Relaxed structures from a DFT study of these cases:
- tris(acetylacetonato)ruthenium adsorbed on a full inhibitor layer of aniline (bound by aniline → C6H6N* + ½ H2; 1.9 per nm²) on bare Ru(0001)
- the reaction Ru(acac)3 → C15H20O6Ru* + H* (by C-H scission; Ru(acac)3 = tris(acetylacetonato)ruthenium) at a full inhibitor layer of aniline (bound by aniline → C6H6N* + ½ H2; 1.9 per nm²) on bare Ru(0001)
- the reaction [C6H5N]H* + Ru(acac)3 → [C6H5N]Ru(acac)2* + Hacac (Ru(acac)3 = tris(acetylacetonato)ruthenium) at a full inhibitor layer of aniline (bound by aniline → C6H6N* + ½ H2; 1.9 per nm²) on bare Ru(0001)
- the reaction Ru(acac)3 → Ru(acac)2* + acac* (Ru(acac)3 = tris(acetylacetonato)ruthenium) at a full inhibitor layer of aniline (bound by aniline → C6H6N* + ½ H2; 1.9 per nm²) on bare Ru(0001)
- tris(acetylacetonato)ruthenium adsorbed on a full inhibitor layer of aniline (bound by aniline → C6H6N* + ½ H2; 1.9 per nm²), less one molecule per cell, on bare Ru(0001)
- the reaction Ru(acac)3 → Ru(acac)2* + acac* (Ru(acac)3 = tris(acetylacetonato)ruthenium) at a full inhibitor layer of aniline (bound by aniline → C6H6N* + ½ H2; 1.9 per nm²), less one molecule per cell, on bare Ru(0001)

They can include metastable forms and reference structures, such as a clean host or a free molecule. Learned potentials proposed many of the starting structures, and made any amorphous part.

A slab (C33H39N3O6Ru101, net moment 0.3 μB), relaxed in r2SCAN+rVV10 with the first 50 atoms held:
182
Lattice="13.485 0 0 -6.7425 11.6784 0 0 0 30" pbc="T T F"
Ru 0 1.557 6
Ru 2.697 1.557 6
Ru 5.394 1.557 6
Ru 8.091 1.557 6
Ru 10.788 1.557 6
Ru -1.349 3.893 6
Ru 1.348 3.893 6
Ru 4.045 3.893 6
Ru 6.742 3.893 6
Ru 9.439 3.893 6
Ru -2.697 6.229 6
Ru 0 6.229 6
Ru 2.697 6.229 6
Ru 5.394 6.229 6
Ru 8.091 6.229 6
Ru -4.046 8.564 6
Ru -1.349 8.564 6
Ru 1.348 8.564 6
Ru 4.045 8.564 6
Ru 6.742 8.564 6
Ru -5.394 10.9 6
Ru -2.697 10.9 6
Ru 0 10.9 6
Ru 2.697 10.9 6
Ru 5.394 10.9 6
Ru 1.348 0.779 8.126
Ru 4.045 0.779 8.126
Ru 6.742 0.779 8.126
Ru 9.439 0.779 8.126
Ru 12.136 0.779 8.126
Ru 0 3.114 8.126
Ru 2.697 3.114 8.126
Ru 5.394 3.114 8.126
Ru 8.091 3.114 8.126
Ru 10.788 3.114 8.126
Ru -1.349 5.45 8.126
Ru 1.348 5.45 8.126
Ru 4.045 5.45 8.126
Ru 6.742 5.45 8.126
Ru 9.439 5.45 8.126
Ru -2.697 7.786 8.126
Ru 0 7.786 8.126
Ru 2.697 7.786 8.126
Ru 5.394 7.786 8.126
Ru 8.091 7.786 8.126
Ru -4.046 10.121 8.126
Ru -1.349 10.121 8.126
Ru 1.348 10.121 8.126
Ru 4.045 10.121 8.126
Ru 6.742 10.121 8.126
Ru -0.003 1.552 10.245
Ru 2.664 1.578 10.199
Ru 5.422 1.562 10.22
Ru 10.781 1.556 10.25
Ru -1.346 3.896 10.223
Ru 9.448 3.902 10.239
Ru 5.398 6.226 10.234
Ru -1.345 8.561 10.218
Ru 4.042 8.568 10.241
Ru 6.748 8.55 10.242
Ru -2.692 10.87 10.22
Ru 8.11 1.549 10.259
Ru 1.344 3.904 10.262
Ru 4.068 3.895 10.271
Ru 6.735 3.888 10.256
Ru -2.698 6.23 10.252
Ru 0.008 6.219 10.27
Ru 2.703 6.222 10.275
Ru 8.084 6.229 10.268
Ru -4.047 8.559 10.259
Ru 1.349 8.568 10.273
Ru -5.389 10.895 10.253
Ru 0.008 10.885 10.268
Ru 2.689 10.908 10.264
Ru 5.394 10.895 10.26
Ru 4.022 0.805 12.196
Ru 6.738 0.8 12.299
Ru 12.152 0.769 12.281
Ru 0.029 3.105 12.317
Ru 2.692 3.109 12.283
Ru 8.129 3.111 12.263
Ru 10.789 3.117 12.309
Ru 4.07 5.431 12.328
Ru 6.79 5.398 12.323
Ru -1.357 5.502 12.338
Ru 9.46 5.456 12.284
Ru -2.676 7.803 12.269
Ru -0.021 7.833 12.278
Ru 2.694 7.787 12.283
Ru 5.397 7.803 12.33
Ru 8.135 7.773 12.35
Ru -4.02 10.101 12.35
Ru 4.068 10.142 12.328
Ru 6.735 10.119 12.279
Ru 1.384 0.755 12.38
Ru 9.422 0.801 12.362
Ru 5.449 3.011 12.368
Ru 1.369 5.471 12.362
Ru 1.342 10.096 12.39
Ru -1.352 10.158 12.356
H -0.003 0.014 13.316
N 5.824 1.576 14.032
C 4.678 0.746 14.243
C 3.376 1.32 14.318
C -1.896 10.964 14.342
C 2.167 0.515 14.434
C -1.251 2.608 14.436
C 10.972 3.278 14.447
C -2.514 4.711 14.407
C 6.954 6.891 14.438
C 4.464 7.029 14.436
C 5.739 7.676 14.45
O 9.39 0.54 14.546
H 3.308 2.395 14.528
C -0.008 3.328 14.453
C -0.024 4.781 14.45
C 5.556 4.839 14.458
N 1.172 5.433 14.51
C -1.298 5.467 14.49
C 6.852 5.451 14.475
C 4.349 5.598 14.485
N 8.123 7.587 14.49
H 2.1 8.92 14.535
C -3.104 10.166 14.49
C 4.2 10.405 14.457
C -4.392 10.744 14.497
C 2.87 10.909 14.454
C 1.77 9.962 14.597
H 5.501 3.796 14.74
H 10.044 5.208 14.696
H 1.008 6.412 14.748
H 8.892 6.958 14.719
H 12.24 1.569 14.754
H 10.108 2.754 14.834
H 3.593 7.601 14.751
H 4.943 11.123 14.785
H 6.401 1.761 14.858
H 0.868 2.873 14.898
H 7.693 4.882 14.862
H 3.432 5.164 14.873
H -1.326 6.475 14.892
H 5.863 8.669 14.856
H -3.004 9.154 14.87
H -5.211 10.13 14.857
H -1.033 10.663 14.913
H 4.279 9.463 14.978
H 1.374 0.917 15.063
H -0.433 8.462 15.072
C 0.828 10.088 15.667
C -0.013 8.886 15.993
O 7.52 2.352 16.437
O 0.708 11.097 16.414
H 0.619 8.124 16.464
Ru 8.877 0.845 16.664
H -0.81 9.151 16.685
H 5.583 3.819 16.939
O 10.371 2.089 17.139
C 7.692 3.441 17.084
H -1.353 4.028 17.057
O 3.417 11.033 17.062
H 6.549 5.266 17.326
C 10.173 3.307 17.473
C 8.933 3.956 17.497
C 6.451 4.19 17.478
H 4.327 8.641 17.698
C -2.071 4.047 17.882
H 8.915 4.947 17.933
H 5.596 9.844 17.856
H -2.276 5.08 18.154
C 3.632 10.585 18.236
C 4.662 9.491 18.299
O 8.275 1.015 18.542
H 6.283 4.019 18.546
H -1.601 3.535 18.725
H 4.849 9.154 19.316
C 2.993 11.012 19.405
C 8.748 0.321 19.503
H 3.282 10.522 20.325
H 7.065 0.445 20.803
C 8.14 0.638 20.84
H 8.268 1.701 21.054
H 8.582 0.053 21.642

A slab (C33H39N3O6Ru101), relaxed in r2SCAN+rVV10 with the first 50 atoms held:
182
Lattice="13.485 0 0 -6.7425 11.6784 0 0 0 30" pbc="T T F"
Ru 0 1.557 6
Ru 2.697 1.557 6
Ru 5.394 1.557 6
Ru 8.091 1.557 6
Ru 10.788 1.557 6
Ru -1.349 3.893 6
Ru 1.348 3.893 6
Ru 4.045 3.893 6
Ru 6.742 3.893 6
Ru 9.439 3.893 6
Ru -2.697 6.229 6
Ru 0 6.229 6
Ru 2.697 6.229 6
Ru 5.394 6.229 6
Ru 8.091 6.229 6
Ru -4.046 8.564 6
Ru -1.349 8.564 6
Ru 1.348 8.564 6
Ru 4.045 8.564 6
Ru 6.742 8.564 6
Ru -5.394 10.9 6
Ru -2.697 10.9 6
Ru 0 10.9 6
Ru 2.697 10.9 6
Ru 5.394 10.9 6
Ru 1.348 0.779 8.126
Ru 4.045 0.779 8.126
Ru 6.742 0.779 8.126
Ru 9.439 0.779 8.126
Ru 12.136 0.779 8.126
Ru 0 3.114 8.126
Ru 2.697 3.114 8.126
Ru 5.394 3.114 8.126
Ru 8.091 3.114 8.126
Ru 10.788 3.114 8.126
Ru -1.349 5.45 8.126
Ru 1.348 5.45 8.126
Ru 4.045 5.45 8.126
Ru 6.742 5.45 8.126
Ru 9.439 5.45 8.126
Ru -2.697 7.786 8.126
Ru 0 7.786 8.126
Ru 2.697 7.786 8.126
Ru 5.394 7.786 8.126
Ru 8.091 7.786 8.126
Ru -4.046 10.121 8.126
Ru -1.349 10.121 8.126
Ru 1.348 10.121 8.126
Ru 4.045 10.121 8.126
Ru 6.742 10.121 8.126
Ru 2.69 1.563 10.234
Ru -1.344 3.896 10.228
Ru 1.346 3.903 10.25
Ru 5.399 6.228 10.221
Ru -1.345 8.553 10.233
Ru 4.046 8.562 10.247
Ru 6.748 8.558 10.249
Ru -5.389 10.904 10.249
Ru -2.692 10.91 10.216
Ru 0.014 10.926 10.248
Ru 5.402 10.899 10.245
Ru 5.422 1.544 10.273
Ru 8.091 1.544 10.269
Ru -0.004 1.553 10.253
Ru 10.798 1.552 10.257
Ru 4.059 3.89 10.252
Ru 6.749 3.872 10.257
Ru 9.443 3.893 10.251
Ru -2.704 6.233 10.261
Ru 0.005 6.219 10.264
Ru 2.698 6.235 10.257
Ru 8.086 6.231 10.269
Ru -4.044 8.561 10.26
Ru 1.351 8.572 10.266
Ru 2.692 10.904 10.261
Ru 9.471 0.737 12.338
Ru 12.172 0.724 12.287
Ru 1.346 0.774 12.304
Ru 4.017 0.832 12.305
Ru 0.037 3.093 12.322
Ru 2.704 3.118 12.267
Ru 5.413 3.112 12.309
Ru 8.104 3.094 12.285
Ru 10.797 3.119 12.313
Ru 4.058 5.437 12.3
Ru 6.787 5.39 12.335
Ru 9.451 5.447 12.291
Ru -2.683 7.806 12.288
Ru 0.032 7.813 12.279
Ru 2.665 7.842 12.298
Ru 5.397 7.811 12.32
Ru -4.064 10.113 12.331
Ru -1.324 10.104 12.278
Ru 1.375 10.089 12.298
Ru 4.06 10.124 12.276
Ru 6.72 10.154 12.276
Ru -1.37 5.513 12.357
Ru 1.381 5.473 12.353
Ru 8.107 7.778 12.352
Ru 6.777 0.822 12.632
C -1.55 11.671 14.336
C 2.714 0.045 14.38
C 3.965 0.755 14.417
C -1.211 2.672 14.428
C 11.033 3.386 14.446
C 5.588 4.748 14.39
C -2.41 4.826 14.418
C 4.333 5.443 14.441
C 4.348 6.873 14.418
C 6.838 6.898 14.446
C 5.576 7.617 14.449
C -2.862 9.559 14.388
C -1.574 10.219 14.371
N 6.392 0.66 14.532
C 0.05 3.35 14.455
C 0.074 4.803 14.451
N 1.28 5.425 14.507
C -1.174 5.538 14.502
C 6.833 5.452 14.485
N 7.988 7.628 14.499
C -4.081 10.297 14.481
O 9.488 0.624 14.572
H 1.809 0.596 14.658
H 12.26 1.627 14.726
H 5.601 3.691 14.672
H 10.162 5.35 14.707
H 1.143 6.41 14.737
H 8.761 7.01 14.744
H 3.433 7.392 14.701
H -2.886 8.511 14.696
H 8.789 1.359 14.814
H 3.442 4.947 14.804
H -0.732 9.73 14.843
H -4.974 9.794 14.83
H 4.018 1.73 14.889
H 0.917 2.86 14.887
H 10.162 2.926 14.883
H 7.698 4.93 14.885
H -1.148 6.551 14.895
H 5.595 8.607 14.89
H 5.17 11.128 14.904
H 3.854 10.045 15.293
C 4.381 10.94 15.647
C 10.154 0.372 15.707
O 8.145 2.316 15.666
H 1.841 8.46 15.74
Ru 6.753 0.924 16.472
O 1.104 10.865 16.476
O 5.532 2.552 16.639
H 4.826 10.748 16.623
C 9.845 1.106 16.814
C 8.773 2.056 16.798
C 1.677 8.63 16.811
H 3.175 3.666 16.855
C 0.692 9.757 16.939
O -1.637 11.575 17.028
H 4.399 4.882 17.155
H 2.639 8.917 17.241
H -3.695 9.889 17.206
H 1.327 7.707 17.271
C -0.573 9.498 17.486
C -1.649 10.388 17.491
C 3.935 3.985 17.573
C 4.972 2.908 17.727
H 9.414 3.864 17.667
H 10.339 0.891 17.751
C 8.674 3.083 17.88
H 7.686 3.54 17.896
H -0.746 8.508 17.886
C -2.98 9.953 18.031
H 3.456 4.233 18.518
H -2.926 8.987 18.53
O 6.991 0.86 18.553
H -3.354 10.709 18.724
H 8.901 2.656 18.855
C 5.253 2.422 19.01
C 6.227 1.475 19.356
H 4.68 2.847 19.822
C 6.443 1.144 20.808
H 6.466 0.06 20.929
H 7.419 1.522 21.122
H 5.677 1.572 21.451

A slab (C28H31N3O4Ru101), relaxed in r2SCAN+rVV10 with the first 50 atoms held:
167
Lattice="13.485 0 0 -6.7425 11.6784 0 0 0 30" pbc="T T F"
Ru 0 1.557 6
Ru 2.697 1.557 6
Ru 5.394 1.557 6
Ru 8.091 1.557 6
Ru 10.788 1.557 6
Ru -1.349 3.893 6
Ru 1.348 3.893 6
Ru 4.045 3.893 6
Ru 6.742 3.893 6
Ru 9.439 3.893 6
Ru -2.697 6.229 6
Ru 0 6.229 6
Ru 2.697 6.229 6
Ru 5.394 6.229 6
Ru 8.091 6.229 6
Ru -4.046 8.564 6
Ru -1.349 8.564 6
Ru 1.348 8.564 6
Ru 4.045 8.564 6
Ru 6.742 8.564 6
Ru -5.394 10.9 6
Ru -2.697 10.9 6
Ru 0 10.9 6
Ru 2.697 10.9 6
Ru 5.394 10.9 6
Ru 1.348 0.779 8.126
Ru 4.045 0.779 8.126
Ru 6.742 0.779 8.126
Ru 9.439 0.779 8.126
Ru 12.136 0.779 8.126
Ru 0 3.114 8.126
Ru 2.697 3.114 8.126
Ru 5.394 3.114 8.126
Ru 8.091 3.114 8.126
Ru 10.788 3.114 8.126
Ru -1.349 5.45 8.126
Ru 1.348 5.45 8.126
Ru 4.045 5.45 8.126
Ru 6.742 5.45 8.126
Ru 9.439 5.45 8.126
Ru -2.697 7.786 8.126
Ru 0 7.786 8.126
Ru 2.697 7.786 8.126
Ru 5.394 7.786 8.126
Ru 8.091 7.786 8.126
Ru -4.046 10.121 8.126
Ru -1.349 10.121 8.126
Ru 1.348 10.121 8.126
Ru 4.045 10.121 8.126
Ru 6.742 10.121 8.126
Ru 2.695 1.566 10.223
Ru -1.346 3.891 10.237
Ru 1.361 3.899 10.246
Ru 6.752 3.876 10.248
Ru 9.431 3.891 10.24
Ru -2.701 6.228 10.243
Ru 5.395 6.235 10.225
Ru -1.343 8.538 10.212
Ru 6.745 8.565 10.241
Ru -2.709 10.912 10.222
Ru 0.008 10.91 10.226
Ru 0.005 1.556 10.256
Ru 5.386 1.551 10.278
Ru 8.111 1.566 10.272
Ru 10.797 1.566 10.267
Ru 4.042 3.895 10.252
Ru 0.008 6.211 10.262
Ru 2.697 6.243 10.258
Ru 8.083 6.233 10.261
Ru -4.045 8.564 10.262
Ru 1.361 8.588 10.263
Ru 4.04 8.569 10.253
Ru -5.384 10.899 10.259
Ru 2.684 10.91 10.29
Ru 5.401 10.905 10.251
Ru 12.199 0.75 12.278
Ru 1.369 0.777 12.277
Ru 2.727 3.087 12.283
Ru 5.382 3.105 12.297
Ru 8.096 3.073 12.349
Ru 6.766 5.407 12.289
Ru 9.438 5.434 12.274
Ru -1.355 5.493 12.313
Ru 1.38 5.49 12.348
Ru 4.049 5.466 12.316
Ru -2.683 7.785 12.287
Ru 0.022 7.793 12.264
Ru 8.119 7.761 12.344
Ru 2.67 7.859 12.293
Ru -4.056 10.103 12.34
Ru -1.337 10.069 12.259
Ru 4.062 10.142 12.284
Ru 6.742 10.157 12.278
Ru 4.048 0.782 12.372
Ru 9.494 0.774 12.388
Ru 6.774 0.861 12.356
Ru 0.052 3.076 12.362
Ru 10.8 3.13 12.361
Ru 5.38 7.833 12.357
Ru 1.331 10.154 12.405
N 0.217 11.389 14
C 5.319 4.983 14.348
C -1.094 10.966 14.271
C 4.56 0.263 14.436
C -0.846 2.537 14.447
C 0.062 4.845 14.45
C 6.676 5.464 14.42
C 6.897 6.89 14.435
C -2.765 9.141 14.417
C -1.39 9.568 14.392
H 4.314 9.946 14.444
C 11.287 3.039 14.483
C 0.274 3.412 14.484
C -2.399 4.448 14.458
C -1.289 5.372 14.465
N 1.169 5.628 14.492
C 4.198 5.847 14.452
C 4.435 7.267 14.463
N 8.131 7.459 14.483
C 5.763 7.786 14.483
C -3.84 10.084 14.517
C -3.523 11.477 14.528
O 9.451 0.456 14.624
H 5.157 3.933 14.552
H 8.823 6.721 14.634
H -0.681 1.506 14.746
H 0.909 6.601 14.665
H -2.984 8.115 14.714
H -0.597 8.877 14.669
Ru 7.698 1.437 14.79
H 7.442 4.808 14.822
H 10.108 4.807 14.772
H 3.246 5.476 14.817
H 3.616 7.909 14.783
H 2.458 0.49 14.878
H 4.812 1.213 14.885
H 10.518 2.425 14.922
H 1.236 3.076 14.856
H -1.43 6.356 14.905
H 5.981 8.771 14.873
H -4.785 9.727 14.903
H 5.178 11.389 14.951
C 4.428 10.669 15.279
O 6.023 2.459 15.461
C 3.11 11.3 15.529
O 8.744 2.804 15.961
H 4.786 10.114 16.145
H 3.857 3.533 16.329
O 7.203 0.559 16.604
C 5.917 3.009 16.606
C 2.424 10.914 16.677
C 8.314 3.425 16.986
C 4.508 3.135 17.11
C 1.171 11.34 17.14
H 9.792 4.949 17.195
H 2.933 10.183 17.29
H 4.144 2.132 17.354
C 6.976 3.499 17.375
C 9.371 4.131 17.788
H 10.189 3.439 18.001
H 4.437 3.764 17.995
H -0.273 10.083 18.062
H 6.739 4.009 18.298
C 0.578 10.7 18.365
H 8.977 4.539 18.717
H 1.295 10.077 18.895
H 0.196 11.475 19.032

A slab (C27H33N2O6Ru101), relaxed in r2SCAN+rVV10 with the first 50 atoms held:
169
Lattice="13.485 0 0 -6.7425 11.6784 0 0 0 27.5" pbc="T T F"
Ru 0 1.557 6
Ru 2.697 1.557 6
Ru 5.394 1.557 6
Ru 8.091 1.557 6
Ru 10.788 1.557 6
Ru -1.349 3.893 6
Ru 1.348 3.893 6
Ru 4.045 3.893 6
Ru 6.742 3.893 6
Ru 9.439 3.893 6
Ru -2.697 6.229 6
Ru 0 6.229 6
Ru 2.697 6.229 6
Ru 5.394 6.229 6
Ru 8.091 6.229 6
Ru -4.046 8.564 6
Ru -1.349 8.564 6
Ru 1.348 8.564 6
Ru 4.045 8.564 6
Ru 6.742 8.564 6
Ru -5.394 10.9 6
Ru -2.697 10.9 6
Ru 0 10.9 6
Ru 2.697 10.9 6
Ru 5.394 10.9 6
Ru 1.348 0.779 8.126
Ru 4.045 0.779 8.126
Ru 6.742 0.779 8.126
Ru 9.439 0.779 8.126
Ru 12.136 0.779 8.126
Ru 0 3.114 8.126
Ru 2.697 3.114 8.126
Ru 5.394 3.114 8.126
Ru 8.091 3.114 8.126
Ru 10.788 3.114 8.126
Ru -1.349 5.45 8.126
Ru 1.348 5.45 8.126
Ru 4.045 5.45 8.126
Ru 6.742 5.45 8.126
Ru 9.439 5.45 8.126
Ru -2.697 7.786 8.126
Ru 0 7.786 8.126
Ru 2.697 7.786 8.126
Ru 5.394 7.786 8.126
Ru 8.091 7.786 8.126
Ru -4.046 10.121 8.126
Ru -1.349 10.121 8.126
Ru 1.348 10.121 8.126
Ru 4.045 10.121 8.126
Ru 6.742 10.121 8.126
Ru 2.69 1.561 10.239
Ru -1.349 3.893 10.231
Ru 1.357 3.899 10.239
Ru 4.052 3.893 10.243
Ru 6.747 3.887 10.235
Ru 0 6.226 10.245
Ru 5.39 6.231 10.223
Ru -1.352 8.553 10.242
Ru 4.042 8.573 10.248
Ru -5.401 10.904 10.243
Ru -2.695 10.899 10.216
Ru 2.707 10.902 10.245
Ru 5.4 10.907 10.241
Ru -0.009 1.556 10.258
Ru 5.397 1.555 10.257
Ru 8.095 1.562 10.274
Ru 10.799 1.558 10.278
Ru 9.427 3.896 10.26
Ru -2.7 6.222 10.287
Ru 2.703 6.232 10.259
Ru 8.094 6.232 10.285
Ru -4.04 8.559 10.259
Ru 1.345 8.566 10.251
Ru 6.748 8.565 10.253
Ru -0.005 10.906 10.255
Ru 1.349 0.793 12.289
Ru 4.027 0.817 12.29
Ru 6.739 0.802 12.337
Ru 9.416 0.758 12.333
Ru 0.057 3.11 12.263
Ru 2.676 3.13 12.269
Ru 5.412 3.116 12.287
Ru 8.128 3.113 12.345
Ru 4.034 5.433 12.344
Ru 6.759 5.427 12.306
Ru -1.307 5.486 12.315
Ru 1.353 5.45 12.28
Ru -2.679 7.779 12.3
Ru 0.057 7.779 12.269
Ru 2.66 7.829 12.301
Ru 5.38 7.839 12.313
Ru 8.098 7.803 12.348
Ru -4.054 10.129 12.317
Ru -1.319 10.079 12.339
Ru 1.376 10.081 12.271
Ru 4.044 10.136 12.286
Ru 6.744 10.146 12.28
Ru 10.795 3.108 12.353
Ru 9.471 5.445 12.35
Ru 12.193 0.784 12.498
O 11.482 3.016 14.277
O -0.757 5.62 14.339
C 5.399 0.003 14.416
C 4.125 0.696 14.413
N 6.525 0.764 14.428
C 5.389 4.915 14.413
C 6.662 5.581 14.437
C 6.719 7.023 14.416
C 4.23 7.082 14.419
C 5.487 7.778 14.446
C -2.564 9.512 14.43
C -3.833 11.611 14.389
O 9.37 0.999 14.481
C 12.286 1.915 14.461
C 4.164 5.648 14.491
N 7.898 7.707 14.47
C -3.829 10.187 14.467
C -1.325 10.233 14.489
H 1.987 0.449 14.649
C 10.393 0.185 14.676
C 11.754 0.598 14.675
Ru 9.519 3.043 14.665
H 5.392 3.857 14.677
H 8.647 7.058 14.706
H 3.332 7.641 14.689
H -2.551 8.455 14.71
H 7.344 0.257 14.76
H 4.106 1.706 14.807
H 0.578 3.121 14.828
H 7.514 5.042 14.819
H 5.556 8.782 14.849
H -4.696 9.646 14.828
O 9.907 5.099 14.861
H 3.274 5.177 14.894
H -0.439 9.752 14.891
H 2.338 10.187 15.001
H 5.695 11.571 15.14
H 0.789 7.52 15.223
C -0.007 2.322 15.297
C -0.892 6.241 15.431
H 4.039 9.844 15.365
C 3.263 10.606 15.401
H 0.65 1.479 15.5
O 7.692 3.101 15.592
C -3.291 5.704 15.962
C 0.373 6.843 15.983
H 1.114 6.05 16.124
H -0.404 2.704 16.245
C -2.082 6.367 16.177
H 5.36 2.125 16.427
H 3.093 10.881 16.452
O 10.313 2.586 16.559
C 7.399 2.614 16.727
H 8.218 6.053 16.723
H 0.226 7.375 16.922
H 5.627 3.765 17.022
C 5.953 2.727 17.119
C 9.182 5.676 17.073
H -1.995 6.908 17.111
H 9.022 4.644 17.391
C 9.679 2.057 17.526
C 8.29 2.017 17.636
H 9.507 6.264 17.93
H 5.776 2.385 18.137
H 11.268 0.808 18.196
H 7.868 1.596 18.538
C 10.543 1.504 18.625
H 11.116 2.317 19.079
H 9.964 1.001 19.397

A slab (C27H33N2O6Ru101), relaxed in r2SCAN+rVV10 with the first 50 atoms held:
169
Lattice="13.485 0 0 -6.7425 11.6784 0 0 0 27.5" pbc="T T F"
Ru 0 1.557 6
Ru 2.697 1.557 6
Ru 5.394 1.557 6
Ru 8.091 1.557 6
Ru 10.788 1.557 6
Ru -1.349 3.893 6
Ru 1.348 3.893 6
Ru 4.045 3.893 6
Ru 6.742 3.893 6
Ru 9.439 3.893 6
Ru -2.697 6.229 6
Ru 0 6.229 6
Ru 2.697 6.229 6
Ru 5.394 6.229 6
Ru 8.091 6.229 6
Ru -4.046 8.564 6
Ru -1.349 8.564 6
Ru 1.348 8.564 6
Ru 4.045 8.564 6
Ru 6.742 8.564 6
Ru -5.394 10.9 6
Ru -2.697 10.9 6
Ru 0 10.9 6
Ru 2.697 10.9 6
Ru 5.394 10.9 6
Ru 1.348 0.779 8.126
Ru 4.045 0.779 8.126
Ru 6.742 0.779 8.126
Ru 9.439 0.779 8.126
Ru 12.136 0.779 8.126
Ru 0 3.114 8.126
Ru 2.697 3.114 8.126
Ru 5.394 3.114 8.126
Ru 8.091 3.114 8.126
Ru 10.788 3.114 8.126
Ru -1.349 5.45 8.126
Ru 1.348 5.45 8.126
Ru 4.045 5.45 8.126
Ru 6.742 5.45 8.126
Ru 9.439 5.45 8.126
Ru -2.697 7.786 8.126
Ru 0 7.786 8.126
Ru 2.697 7.786 8.126
Ru 5.394 7.786 8.126
Ru 8.091 7.786 8.126
Ru -4.046 10.121 8.126
Ru -1.349 10.121 8.126
Ru 1.348 10.121 8.126
Ru 4.045 10.121 8.126
Ru 6.742 10.121 8.126
Ru 0 1.547 10.245
Ru 2.688 1.56 10.241
Ru -1.315 3.883 10.237
Ru 1.358 3.904 10.21
Ru 4.056 3.892 10.242
Ru 9.413 3.898 10.248
Ru 2.701 6.24 10.245
Ru 5.389 6.228 10.222
Ru -1.35 8.562 10.245
Ru -5.396 10.896 10.248
Ru -2.701 10.9 10.222
Ru 5.394 10.896 10.245
Ru 5.398 1.555 10.259
Ru 8.095 1.555 10.276
Ru 10.795 1.55 10.256
Ru 6.748 3.884 10.251
Ru -2.697 6.219 10.265
Ru 0.011 6.224 10.254
Ru 8.086 6.234 10.28
Ru -4.045 8.555 10.288
Ru 1.341 8.566 10.272
Ru 4.031 8.563 10.253
Ru 6.743 8.558 10.253
Ru 0 10.905 10.259
Ru 2.695 10.905 10.258
Ru 1.362 0.785 12.297
Ru 4.022 0.836 12.315
Ru 9.468 0.808 12.346
Ru 0.063 3.066 12.337
Ru 2.65 3.141 12.258
Ru 5.409 3.118 12.29
Ru 8.136 3.12 12.337
Ru 10.766 3.142 12.266
Ru -1.303 5.426 12.296
Ru 1.366 5.427 12.272
Ru 4.021 5.433 12.338
Ru 6.747 5.428 12.33
Ru 9.432 5.433 12.339
Ru -2.684 7.752 12.295
Ru 0.003 7.752 12.314
Ru 2.649 7.804 12.314
Ru 5.365 7.83 12.306
Ru -4.046 10.12 12.344
Ru -1.34 10.116 12.298
Ru 1.375 10.094 12.291
Ru 4.025 10.128 12.282
Ru 6.738 10.144 12.276
Ru 12.138 0.737 12.407
Ru 6.75 0.786 12.354
Ru 8.068 7.813 12.352
O -1.864 3.791 14.054
O -1.201 7.089 14.073
C -0.755 2.963 14.318
C 5.35 0.008 14.419
C 2.862 0.269 14.402
C 4.172 0.854 14.44
O 9.914 1.324 14.413
C 5.46 4.892 14.439
C 4.195 6.994 14.415
C 6.683 7.063 14.429
C 5.415 7.754 14.442
C -1.568 10.246 14.445
N 6.565 0.628 14.457
C 11.18 0.81 14.511
C 12.408 1.535 14.493
C 4.196 5.563 14.493
C 6.692 5.617 14.47
N 7.837 7.793 14.473
C -2.909 9.699 14.481
C -4.058 10.524 14.509
Ru 9.717 3.383 14.609
H 2.024 0.912 14.677
H 5.514 3.836 14.707
H 8.601 7.164 14.718
H 3.273 7.519 14.677
H 0.565 11.661 14.731
H 4.293 1.867 14.807
H 7.575 5.125 14.849
H -3.031 8.671 14.802
H 5.406 8.757 14.847
H 3.725 10.469 14.811
H 3.328 5.048 14.89
O 9.894 5.509 14.903
H -0.765 9.666 14.886
H -4.993 10.107 14.865
H -0.267 0.988 14.968
H 0.42 4.583 15.078
C -1.03 7.055 15.349
H 0.729 8.278 15.27
H 5.412 10.748 15.331
C 4.416 11.188 15.273
C 0.134 3.574 15.381
H 1.05 2.99 15.493
O 7.912 3.107 15.526
H 1.013 6.599 15.655
C 0.33 7.437 15.845
C -3.229 5.997 16.038
H -0.396 3.619 16.34
C -2.026 6.682 16.259
H 4.046 11.383 16.288
H 5.757 1.884 16.413
O 10.617 3.047 16.444
C 7.73 2.597 16.677
H 0.339 7.655 16.912
H 8.477 6.541 17.048
C 6.298 2.518 17.118
H 5.854 3.516 17.081
H 8.88 4.836 17.205
C 9.306 5.838 17.19
H -1.808 6.907 17.296
C 10.091 2.42 17.42
C 8.73 2.158 17.561
H 11.871 1.44 18.056
H 6.198 2.119 18.125
H 9.775 6.053 18.149
H 8.406 1.681 18.476
C 11.057 2.017 18.5
H 11.504 2.912 18.94
H 10.58 1.433 19.285
